{"formula": "grain-boundary W in fcc Cu, S11 (113)[1-10] symmetric tilt boundary", "case": "A = 0.85 nm² per solute", "xc": "r2SCAN", "remark": "not checked against measurements", "ΔE_seg,FS from substitutional bulk Cu, minimum-energy site on either fracture surface, negative if bound [eV]": -0.27}